CdGaBO4 in I-4 / r²SCAN / crystallographic density Dx 5.20 g/cm³ / signed distance to the hull of all other phases (positive above) 9 meV atom⁻¹ / cohesive energy 5.12 eV per atom
cubic spinel In5CuS8 / r²SCAN / enthalpy of formation -0.74 eV per atom
Cu3NaS3 in R-3m, no spin / r²SCAN / enthalpy of formation -0.35 eV per atom
In4Pd3Li in R-3m / isotropic Eliashberg theory in r2SCAN / isotropic Eliashberg Tc (r2SCAN) 0.9 K
SnCd2SiP4 in I-4 / r²SCAN / bulk modulus 73 GPa
melilite-type ZnSr2Ge2OS6 / HSE06, with r2SCAN's spin-orbit correction / calculated absorber energy bandgap (Eg) in the photodiode 3.61 eV
Ga8Ba8O19 in C2/m / r²SCAN / enthalpy of formation -2.42 eV per atom
AlY3S6 in Cmc2_1 / AMSET without the carriers' screening of phonons (r2SCAN's bands fitted to HSE06's, with spin-orbit coupling) / ratio of POP to total scattering rate for electrons in the pristine crystal at T = 900 K 96 % / thermoelectric power factor (PF) anisotropy ratio, best/worst axis, with electron doping optimised for the best axis (AMSET, T = 900 K) 3.4 / peak n-type thermoelectric power factor S²σ at 900 K along the most favorable axis, from AMSET 8.5 μW/(cm K²) / electron conductivity σn at 900 K (10¹⁹ electrons/cm³, AMSET) 4 S/cm / electron drift mobility μ computed using AMSET at a carrier density of 10¹⁹ cm⁻³ and 900 K 3 cm²/(V s)
MgCa3Se4 in P4/mmm / r2SCAN+rVV10 / enthalpy of formation -2.09 eV per atom
Th3P4-type La3S4 / r²SCAN / shear modulus G 26 GPa / Young modulus 71 GPa
CaPtIn2 in Cmcm / r²SCAN / magnetic moment per atom 0.00 Bohr magnetons per atom
MgAg2GeSe4 in I-4 / AMSET without the carriers' screening of phonons (r2SCAN's bands fitted to HSE06's, with spin-orbit coupling) / μh (AMSET, 300 K) 28 cm²/(V s) / AMSET-calculated p-type power factor maximized over carrier concentration at 300 K 4.7 μW/(cm K²) / AMSET-predicted Seebeck coefficient α at nh = 10¹⁹ cm⁻³ and T = 300 K 288 uV/K / peak p-type ZT at 300 K with an assumed lattice thermal conductivity 0.11 / AMSET hole mobility along the second-best axis at 300 K 21 cm²/(V s) / intrinsic hole–polar-phonon scattering rate at 300 K 66.6 per ps
hexagonal MoP / GGA-PBEsol / ρ(300 K) 10.1 uOhm cm
Be4Te3Se in P-4m2 / strained cells' stresses (r2SCAN+rVV10) / longitudinal modulus used as AMSET input 126 GPa
ErCsO2 in P6_3/mmc / PBEsol, with HSE06's band energies / percentage of n-type resistivity due to acoustic-phonon scattering, rounded to the nearest 5% 5 % / electron transport lifetime τtr 14 fs / best-axis electron mobility from a full-matrix-element calculation 63 cm²/(V s) / thermopower magnitude at an electron density of 10¹⁸ cm⁻³ from the same model 450 uV/K / electron density-of-states effective mass (HSE06) 1.13 m_e / basal-plane electron mobility (tetragonal, trigonal or hexagonal crystal) 63 cm²/(V s)
Hf3SrN4 in R-3m / r²SCAN / mean atomic volume 12.8 Å3/atom
In2Li2GeS6 in Cc / DD-r2SCANH with spin-orbit coupling / calculated band-gap energy 3.72 eV; vs measured: band gap = 3.45 eV
spinel Ga2ZnO4 in Fd-3m / Meep, on r2SCAN with the gap of HSE06 / flat-lens zone efficiency at λ = 532 nm 21 %
Zn4SeS3 in P-43m / r2SCAN+rVV10 / bulk modulus 78 GPa
PtTe2 in P-3m1 / r²SCAN / magnetic moment per atom 0.00 Bohr magnetons per atom
AgLaF4 in P4/mmm / r²SCAN / magnetic moment per atom 0.00 Bohr magnetons per atom
Sn2Te3 in P4/nmm, (110) surface / r2SCAN+rVV10 / work function Φ 4.57 eV
IrZr2 in I4/mcm, (211) face / r²SCAN / specific surface energy 1.89 J m⁻²
Sc4Se3S in Cmmm / GGA-PBEsol / bulk modulus 94 GPa
SnScTh in P6_3/mmc / the Boltzmann equation for a metal (on r2SCAN's electron-phonon coupling, with PBEsol's spin-orbit correction) / electron λ_mfp (300 K, r2SCAN, any SOC correction applied) 3.1 nm / phonon-limited electrical resistivity at 300 K 47.94 uOhm cm / electrical resistivity of a square nanowire 8 nm wide at 300 K (r2SCAN, with any SOC correction) 37.9 uOhm cm / τ_Drude (300 K, r2SCAN, SOC-corrected where applicable) 7.9 fs / r2SCAN electrical resistivity anisotropy ratio (max/min, including any SOC correction) 2.35 / r2SCAN electron-phonon resistivity at 300 K in the lowest-resistivity direction, including any SOC correction 29.57 uOhm cm
AlNaK2As2 in Ibam / r2SCAN+rVV10 / magnetic moment per atom 0.00 Bohr magnetons per atom
P2Se5 in P2_1/c, (100) face / r2SCAN+rVV10 / specific surface energy 0.18 J m⁻²
Be2GeSiAs4 in I-4 / DD-r2SCANH with spin-orbit coupling / Eg^dir − Eg (DD-r2SCANH) 0.53 eV
BaTe3 in P-421m / r2SCAN+rVV10 / highest principal lattice thermal conductivity (LTC) at 300 K from an r2SCAN phonon BTE calculation 0.96 W m⁻¹ K⁻¹
LiNb2O5 in P1 / HSE / calculated band-gap energy 1.88 eV
In2SbP in I-42d, (101) surface / r2SCAN+rVV10 / specific surface energy 0.80 J m⁻²
TlSbF6 in R-3 / HSE / calculated band-gap energy 5.41 eV